DFT results

| crystal | space group | theory | remark | result |
|---|---|---|---|---|
| PrGdCl3 | C2/m | HSE06 | 4f levels left out | calculated min. direct gap 1.26 eV |
| SrAg2SiSe4 | I222 | HSE06 | - | calculated min. direct gap 1.34 eV; calculated electronic band gap E_g with SOC included 0.97 eV |
| Y2Ag2NpS6 | C2/m | HSE06 | - | calculated min. direct gap 2.34 eV |
| SrCu3Zr4O12 | Im-3 | r²SCAN+U | - | calculated min. direct gap 2.26 eV |
| Rb2PrSmSe4 | P2/m | HSE06 | 4f levels left out | calculated min. direct gap 2.64 eV |
| BiB4O6(OH)3 | P-1 | HSE06 | - | calculated min. direct gap 5.95 eV; calculated electronic band gap E_g with SOC included 5.10 eV; calculated E_g^dir (with SOC) 5.28 eV |
| Tl2PbRuF8 | P2/m | HSE06 | - | calculated min. direct gap 2.57 eV |
| C16H18O3 | P21 | HSE06 | - | calculated min. direct gap 3.45 eV; calculated electronic band gap E_g with SOC included 3.42 eV |
| RhGeTe | P2_1 | HSE06 | - | calculated min. direct gap 0.57 eV; calculated electronic band gap E_g with SOC included 0.31 eV; calculated E_g^dir (with SOC) 0.58 eV |
| Ag2BeSnS4 | I-4 | HSE06 | - | calculated min. direct gap 2.08 eV; calculated electronic band gap E_g with SOC included 2.07 eV; calculated E_g^dir (with SOC) 2.07 eV |
| Cs2PbF4 | I4/mmm | HSE06 | - | calculated min. direct gap 4.53 eV; calculated electronic band gap E_g with SOC included 3.74 eV; calculated E_g^dir (with SOC) 3.74 eV |
| CaFe4(PO4)4 | P-1 | r²SCAN+U | - | calculated min. direct gap 1.08 eV |
| Cs2NaAlP2 | Ibam | HSE06 | - | calculated min. direct gap 2.51 eV; calculated electronic band gap E_g with SOC included 2.26 eV |
| TlPbDyBr6 | P-31c | HSE06 | 4f levels left out | calculated min. direct gap 4.34 eV |
| CsLiSeCl6 | P312 | HSE06 | - | calculated min. direct gap 3.98 eV; calculated electronic band gap E_g with SOC included 3.75 eV; calculated E_g^dir (with SOC) 3.82 eV |
| LiMnVO4 | Cmcm | GW (G₀W₀@r²SCAN) | - | calculated min. direct gap 3.42 eV; calculated electronic band gap E_g with SOC included 3.34 eV; quasiparticle weight at the valence band maximum 0.68; quasiparticle weight at the conduction band minimum 0.69 |